Simulation summary

## InSe, sheet, in-plane ε_xx = ε_yy = -0.75%
PBE results
ionization potential: 5.99 eV

## Se₃TeW₂, sheet
HSE06@PBE results
remark: doubtful
ionization potential: 5.32 eV

## MoW3Se6Te2, sheet
PBEsol results
remark: doubtful
ionization potential: 4.83 eV

## GaS, sheet
PBE results
ionization potential: 6.22 eV

## SSeSn₂, sheet, using the Ge₂SSe cell parameters
PBEsol results
ionization potential: 4.21 eV

## MoSSe, sheet, in-plane ε_xx = ε_yy = +1.5%
HSE06@PBE results
ionization potential: 5.74 eV

## Bi₄GeSnTe₈, sheet, uniaxially strained in-plane by +3%, normal to a shortest lattice vector
PBE results
ionization potential: 5.04 eV

## OSn, sheet, uniaxially strained in-plane by +4%, normal to a shortest lattice vector
rSCAN results
remark: doubtful: it relaxed to a cell whose proportions differ from the given one's by over 8%
ionization potential: 5.74 eV